According to RPBE//rev-vdW-DF2, the reaction HCOOH* → HCOO* + H* on Ru(10-11) has an intrinsic activation energy of the surface step, from the adsorbed reactant of 0.07 eV and a TS energy vs. gas-phase reactant of 0.07 eV.
According to r2SCAN+rVV10//rev-vdW-DF2, MoO(CH₃)Cl₃* → MoOCl₃* + CH₃* on Mo(111) (remark: the same calculation in rev-vdW-DF2 missed its lab check; only an estimate, as no saddle converged; a reactant or product has no intact minimum; further bonds break past the saddle) has an intrinsic activation energy of the surface step, from the adsorbed reactant of 1.12 eV.